Computed values

We ran HSE06 ΔSCF on r²SCAN geometries on a defect pair of a N substitutional and a S substitutional in silicon (charge +1, atom: Si with 1 S at 2.31 Å and 3 Si at 2.33 to 2.37 Å, 2.3 Å from the defect) (remark: such values missed their lab check; one k-point can split like atoms by about 0.3 eV; the frozen core may make Si's shifts 10 to 20% too large) and found that its Si 2p core-electron binding energy shift (ΔCEBE) relative to the pristine lattice is 1.21 eV.
We ran r²SCAN ΔSCF on a defect pair of antisite Si on the C sublattice and a C-site vacancy in 4H-silicon carbide (4H polytype, charge 0, on the C site with 4 Si at 1.89 Å and the C site with 4 Si at 1.88 to 1.90 Å, atom: Si with 4 Si at 2.16 to 2.23 Å, part of the defect) (remark: such values missed their lab check; the frozen core may make Si's shifts 10 to 20% too large) and found that its Si 2p core-level binding energy shift relative to the average over Si sites in the perfect crystal is -2.74 eV, its initial-state Si 2p binding-energy shift with respect to the Si site average in the pristine crystal is -2.34 eV and its ΔEB(Si 2p) due to final-state effects (vs. site-averaged Si in the pristine host) is -0.40 eV.
When a Si atom (bonded to 4 Si at 2.35 to 2.36 Å; 7.2 Å into the Si from the Si/SiO2 interface at the channel's lower face) in a stack of HfO2/SiO2 (La-doped) on Si(001) is calculated with PBEsol ΔSCF on HSE06 geometries (remark: atoms' shifts narrowly missed their lab check; one small model of the interface; the frozen core made Si's shifts 12% too large in test molecules), the ΔBE(Si 2p) vs. the mean in the Si interior is -0.01 eV, the initial-state contribution to the Si 2p core-level shift relative to the mean line inside the Si is -0.01 eV and the final-state part of the Si 2p CLS (vs. Si interior mean) is 0.00 eV.
When a defect pair of antisite O on the N sublattice and a Si-site vacancy in sinoite (disilicon dinitride oxide) (charge -1, atom: Si with 2 O at 1.62 Å and 2 N at 1.71 to 1.73 Å, 1.6 Å from the defect) is calculated with r²SCAN ΔSCF (remark: such values missed their lab check; the frozen core may make Si's shifts 10 to 20% too large), the Si 2p core-electron binding energy shift (ΔCEBE) relative to the pristine lattice is -0.20 eV, the initial-state term of ΔEB(Si 2p) (defective minus perfect crystal) is -0.35 eV and the screening contribution to the Si 2p binding-energy shift with respect to the pristine crystal is 0.15 eV.
We ran HSE06 ΔSCF on a Si atom (bonded to 2 O at 1.64 Å and 2 Si at 2.33 to 2.35 Å; 0.6 Å from the defect's centre; 0.9 Å into the Si from the interface) at a regular Si-Si bond with added F (charge +1; 0.6 Å into the Si from the interface) in a stack of SiO2 film on the Si(001) substrate in model 3 (remark: atoms' shifts narrowly missed their lab check; one small model of the interface; the passivant doesn't stay bonded at the defect; the named bond stays whole, and another breaks; the frozen core made Si's shifts 12% too large in test molecules) and found that its Si 2p CLS vs. the average BE inside defect-free Si is 2.22 eV.
We ran PBEsol ΔSCF on HSE06 geometries on a Si atom (bonded to 4 O at 1.57 to 1.69 Å; 2.1 Å from the defect's centre; 0.1 Å into the amorphous SiO2 from the interface) at an O vacancy (charge +2; 2.1 Å into the amorphous SiO2 from the interface) in a stack of orthorhombic Hf0.5Zr0.5O2(100) film on an amorphous SiO2 substrate (remark: atoms' shifts narrowly missed their lab check; one small model of the interface; the alloy is an ordered stand-in; includes a wider rearrangement of the stack; the frozen core made Si's shifts 12% too large in test molecules) and found that its Si 2p core-level shift with respect to the mean binding energy in the interior of a-SiO2 without the defect is -0.85 eV, its Si 2p initial-state shift with respect to the average binding energy in the interior of the amorphous SiO2 without the defect is -0.22 eV and its final-state contribution to the Si 2p core-level shift relative to the mean line inside defect-free amorphous SiO2 is -0.63 eV.
We ran HSE06 ΔSCF on a Si atom (bonded to 2 O at 1.62 to 1.64 Å and 2 Si at 2.33 to 2.37 Å; 0.2 Å into the amorphous SiO2 from the interface) in a stack of SiO2/Si0.5Ge0.5(001) stack (unstrained substrate) (remark: atoms' shifts narrowly missed their lab check; one small model of the interface; the alloy is an ordered stand-in; the frozen core made Si's shifts 12% too large in test molecules; includes this model's interface dipole) and found that its Si 2p core-level shift with respect to the mean binding energy in the Si0.5Ge0.5 interior is 1.55 eV.
We ran PBEsol ΔSCF on HSE06 geometries on a Si atom (bonded to 3 C at 1.91 to 2.07 Å; 0.0 Å from the defect's centre; 0.6 Å into the 4H-SiC from the interface) at a Si dangling bond (backed by three C) (charge -1; 0.6 Å into the 4H-SiC from the interface) in a stack of SiO2 on (11-20) 4H-SiC (remark: atoms' shifts narrowly missed their lab check; one small model of the interface; the frozen core made Si's shifts 12% too large in test molecules) and found that its Si 2p core-level shift (CLS) referenced to the average binding energy inside the 4H-SiC with the defect absent is -2.06 eV, its initial-state contribution to the Si 2p core-level shift relative to the mean line position inside defect-free 4H-SiC is -1.88 eV and its final-state contribution to the Si 2p core-level shift relative to the mean line inside defect-free 4H-SiC is -0.18 eV.
When a defect pair of Si incorporated on the Al sublattice and an Al-site vacancy in aluminum nitride (charge -2, atom: Si with 4 N at 1.68 to 1.81 Å, part of the defect) is calculated with HSE06 ΔSCF on r²SCAN geometries (remark: such values missed their lab check; the frozen core may make Si's shifts 10 to 20% too large), the Si 2p core-level shift with respect to Si_Al in the +1 charge state is -1.77 eV.
We ran r²SCAN ΔSCF on HSE06 geometries on a Si atom (bonded to 1 H at 1.46 Å and 3 O at 1.61 to 1.65 Å; bonded to the added H; 1.8 Å into the amorphous SiO2 from the interface) at interstitial H (charge -1; 3.0 Å into the amorphous SiO2 from the interface) in a stack of amorphous SiO2 capped with amorphous HfO2 (remark: atoms' shifts narrowly missed their lab check; one small model of the interface; includes a wider rearrangement of the stack; the frozen core made Si's shifts 12% too large in test molecules) and found that its Si 2p core-level shift with respect to the mean binding energy in the interior of a-SiO2 without the defect is -1.25 eV.
We ran HSE06 ΔSCF on r²SCAN geometries on Si on Ga's site next to interstitial O in beta-Ga2O3 in C2/m (charge -1, on the Ga site with 4 O at 1.84 to 1.87 Å, atom: Si with 5 O at 1.70 to 1.78 Å, part of the defect) (remark: such values missed their lab check; the frozen core may make Si's shifts 10 to 20% too large) and found that its Si 2p core-level shift with respect to Si_Ga in the +1 charge state is -1.11 eV.
When a Si atom (bonded to 4 Si at 2.35 to 2.37 Å; 8.9 Å into the Si from the interface) in a stack of Si4O5N2 on (001) silicon is calculated with r²SCAN ΔSCF on HSE06 geometries (remark: atoms' shifts narrowly missed their lab check; one small model of the interface; the frozen core made Si's shifts 12% too large in test molecules), the ΔBE(Si 2p) vs. the mean in the Si interior is -0.02 eV.